Within G0W0 from r2SCAN (with r2SCAN's spin-orbit coupling added), defect chalcopyrite cadmium indium selenide is found to have a calculated E_g^dir (G0W0+SOC) of 1.99 eV and a calculated ΔE_g (direct minus fundamental, SOC-corrected G0W0) of 0.00 eV.
The (213) surface of Sc3TaRu4 [I4/mmm] was studied in r2SCAN, where its work function equals 3.60 eV.
Within r2SCAN+U, Ba7La16Cu4Pt4SnO40 [P1] is found to have an average volume per atom of 15.6 Å^3/atom.
Within r2SCAN+rVV10, for its lowest face, HgBiAs [Pmn2_1] is found to have a surface energy of 0.42 J m-2 and a work function of 4.10 eV.
Within HSE06 with spin-orbit coupling where it matters, at 300 K, Ga2SiSe [I-42d] is found to have a HSE06 density-of-states hole mass m_dh of 0.66 mₑ.
strontium magnesium tungstate [P2_1/c] was studied in G0W0 from r2SCAN (with r2SCAN's spin-orbit coupling added), where its calculated E_g^dir (G0W0+SOC) equals 5.09 eV and its calculated ΔE_g (direct minus fundamental, SOC-corrected G0W0) equals 0.00 eV.
the Ti5Sb3(111) surface [Pnma] was studied in r2SCAN+rVV10, where its surface energy σ equals 1.40 J m-2.
the La7Ti8MoSb8O48(0001) surface [P312] was studied in r2SCAN, where its surface energy σ equals 1.19 J m-2.
Ca4MgAl2Si3O14 [P1] was studied in r2SCAN, where its calculated density equals 3.00 g cm⁻³, its energy relative to the most stable decomposition products equals 35 meV/atom and its cohesive energy per atom equals 6.22 eV per atom. Experiment gives Ca4MgAl2Si3O14 (melilite, P-421m) a density of 2.95 g/cm³.
the Pb2TeO5(100) surface [C2/c] was studied in r2SCAN, where its electron affinity (semilocal DFT) equals 3.04 eV and its ionization energy (IE) calculated with a semilocal XC functional equals 5.74 eV.
the AgHg2AlS4(001) surface [I-42m] was studied in RPBE (remark: relaxed again to a volume 9% larger than its try's), where its C adsorption energy (RPBE) equals 4.48 eV.
Within RPBE, Pd4Se [P-42_1c] is found to have a H adsorption energy (RPBE) of -0.39 eV, a S adsorption energy (RPBE) of -1.21 eV and a RPBE adsorption energy of H relative to that of S of 0.82 eV.
Within r2SCAN, LiSc2Te3 [Immm] is found to have a Wulff shape elongation of 1.03, a flatness of the Wulff polyhedron of 1.037, a Wulff-shape surface energy Σγ_hkl A_hkl/ΣA_hkl of 0.36 J m-2, an energy of formation for a particle 5 nanometres in size of -1.269 eV per atom and an equilibrium morphology sphericity of 0.84.
The (111) surface of Co2MnGe [Fm-3m] was studied in RPBE, where its surface energy σ equals 2.06 J m-2.
Within r2SCAN, Mg6FeO8 [Fm-3m] is found to have a calculated density of 3.72 g cm⁻³, an energy relative to the most stable decomposition products of 20 meV/atom and a cohesive energy per atom of 5.17 eV per atom.
Within r2SCAN, the LaIn4(131) surface [Cmmm] is found to have a surface energy σ of 0.67 J m-2.
Within r2SCAN+rVV10, yttrium monotelluride [P6_3/mmc] is found to have a formation energy of -1.56 eV per atom.
A single gallium impurity atom in Nb3B4 [Immm] was studied in r2SCAN, where its E_sol(Ga_B) equals 1.92 eV, its solution energy of Ga on the B site at saturation equals 2.07 eV and its ΔV per Ga-for-B substitution equals 10.1 Å^3.
iridium disulfide [Pnma] was studied in HSE06, where its calculated minimum direct band gap equals 1.18 eV and its calculated E_g (with SOC) equals 1.10 eV. In the lab, it shows an optical gap of 0.9 eV (298 K) and an optical gap of 0.9 eV (orthorhombic, polycrystal, p-type).
the Pt5AgSi(111) surface [P4/mmm] was studied in PBEsol, where its work function equals 5.24 eV.
Within G0W0 from r2SCAN, potassium sulfite [P-3m1] is found to have a calculated difference between the direct and fundamental G0W0 band gaps without excitonic effects of 0.02 eV.
Ti8GeO3(CO3)15 [P1] was studied in r2SCAN, where its r2SCAN-calculated ε_inf equals 3.82.
Pt3Ge2 [Cmcm] was studied in r2SCAN, where its shear elastic modulus equals 54 GPa and its Young's modulus (Y) equals 149 GPa.
TiTaN [Pmn2_1] was studied in PBEsol, where its K_0 equals 251 GPa.